{"formula": "HfSeTe", "sg": "P3m1", "case": "2D form, 2 layers", "xc": "rev-vdW-DF2", "density of states within about 0.2 eV of the Fermi level [states/eV per atom]": 0.185}
{"formula": "WGeSi", "sg": "Cmcm", "case": "(001) facet, 4.6 Å film", "xc": "DFT (PBEsol)", "density of states within about 0.2 eV of the Fermi level [states/eV per atom]": 0.878}
{"formula": "fcc Pd", "case": "(111) facet, 6.8 Å film", "xc": "DFT (PBE)", "density of states within about 0.2 eV of the Fermi level [states/eV per atom]": 2.522}
{"formula": "HfWO4", "sg": "Cmmm", "case": "(010) facet, 10.4 Å film", "xc": "DFT (PBE)", "density of states within about 0.2 eV of the Fermi level [states/eV per atom]": 0.673}
{"formula": "TaNb3N4", "sg": "Imm2", "case": "(100) surface, 4.4 Å film", "xc": "DFT (PBE)", "density of states within about 0.2 eV of the Fermi level [states/eV per atom]": 0.724}
{"formula": "marcasite FeTe2", "case": "(010) facet, 15.2 Å film", "xc": "DFT-LDA", "remark": "doubtful", "density of states within about 0.2 eV of the Fermi level [states/eV per atom]": 0.685}
{"formula": "AgIn2", "case": "thin film exposing the (101) face, about 9 Å thick, with Mg for the outermost In", "xc": "PBE+D3(BJ)", "remark": "doubtful", "density of states within about 0.2 eV of the Fermi level [states/eV per atom]": 0.346}
{"formula": "InGaTe2", "sg": "R-3m", "xc": "LDA (VWN)", "density of states within about 0.2 eV of the Fermi level [states/eV per atom]": 0.423, "mean Fermi velocity [10⁵ m/s]": 9.329}
{"formula": "Ag2In3", "case": "thin film exposing the (0001) face, about 12 Å thick", "xc": "r2SCAN+rVV10", "remark": "doubtful", "density of states within about 0.2 eV of the Fermi level [states/eV per atom]": 0.496}
{"formula": "tetragonal WSi2", "sg": "I4/mmm", "case": "(001) surface, 3.9 Å film", "xc": "DFT (PBE)", "density of states within about 0.2 eV of the Fermi level [states/eV per atom]": 1.097}
{"formula": "Sc2Pb", "case": "(10-10) film, about 9 Å thick", "xc": "DFT (PBEsol)", "density of states within about 0.2 eV of the Fermi level [states/eV per atom]": 1.600}
{"formula": "FeB-type HfSi", "sg": "Pnma", "case": "(001) surface, 10.4 Å film", "xc": "r2SCAN meta-GGA", "density of states within about 0.2 eV of the Fermi level [states/eV per atom]": 0.559}